- Cu (Fm-3m), substitutional Mn-Si pair (both on Cu sites), supercell of 108 sites, pair distance 2.60 Å, ideal sites 2.53 Å apart, 4 shared host neighbours: r2SCAN meta-GGA change in the relaxation volume on pairing -0.3 Å³, largest displacement of a host atom 0.05 Å, Bader charge of Mn 0.70 e, shortest Mn-Cu distance 2.55 Å, displacement of Mn off the lattice site 0.02 Å, Bader charge of Si 0.02 e
- Mo (Im-3m), F(off-centre, vacant Mo site)–S(Mo site) pair, cell with 108 lattice sites, actual separation 2.60 Å, nominal site separation 3.15 Å, no bridging host atom, F 4-fold coordinated to Mo: r2SCAN meta-GGA change in the relaxation volume on pairing 3.3 Å³, largest displacement of a host atom 0.10 Å, Bader charge of F -0.80 e, shortest F-Mo distance 2.29 Å, displacement of F off the lattice site 1.32 Å, Bader charge of S -1.01 e
- NiAl (Pm-3m), Cl_Ni–O_Ni pair (with O off-center), isostructural with CsCl, 108 sites per supercell, pair at 2.65 Å with a nominal site separation of 2.86 Å, coordination shells sharing 2 host atoms, 4 aluminum and 1 nickel atoms around the oxygen: r2SCAN meta-GGA change in the relaxation volume on pairing 0.7 Å³, largest displacement of a host atom 0.32 Å, Bader charge of Cl -1.20 e, shortest Cl-Al distance 2.34 Å, displacement of Cl off the lattice site 0.54 Å, Bader charge of O -1.69 e
- ruthenium (P63/mmc), Si-Cl complex (substitutional Si and off-center substitutional Cl on two Ru sites), 96-site cell, d_pair = 3.61 Å, site-to-site distance 3.79 Å, 2 host neighbors in common, CN(Cl–Ru) = 3: r2SCAN meta-GGA change in the relaxation volume on pairing -0.1 Å³, largest displacement of a host atom 0.10 Å, Bader charge of Si 0.32 e, shortest Si-Ru distance 2.63 Å, displacement of Si off the lattice site 0.03 Å, Bader charge of Cl -0.47 e
- Rh (Fm-3m), Al-H pair (Al on Rh's site and interstitial H), 108-site supercell, 2.12 Å apart, sharing 4 host neighbours, H beside 5 Rh: r2SCAN meta-GGA change in the relaxation volume on pairing 0.0 Å³, largest displacement of a host atom 0.06 Å, Bader charge of Al 2.08 e, shortest Al-Rh distance 2.64 Å, displacement of Al off the lattice site 0.07 Å, Bader charge of H -0.14 e
- NiSi (Pnma), nitrogen-oxygen complex with each atom occupying its own nickel vacancy in an off-centre position, MnP prototype, 96 sites in the supercell, d = 3.24 Å, site distance 3.34 Å, common host neighbours: 1, 3 Si + 1 Ni around N, 3 Si around O: r2SCAN meta-GGA change in the relaxation volume on pairing 0.6 Å³, largest displacement of a host atom 0.53 Å, Bader charge of N -2.17 e, shortest N-Si distance 1.80 Å, displacement of N off the lattice site 1.04 Å, Bader charge of O -1.72 e
- CuAl2 (I4/mcm), Ru_Cu-N_i pair, θ structure, 96-site cell, d = 3.22 Å, 2 host atoms neighbouring both, N with 4 Al neighbours: r2SCAN meta-GGA change in the relaxation volume on pairing 0.5 Å³, largest displacement of a host atom 0.20 Å, Bader charge of Ru -3.78 e, shortest Ru-Al distance 2.50 Å, displacement of Ru off the lattice site 0.10 Å, Bader charge of N -2.39 e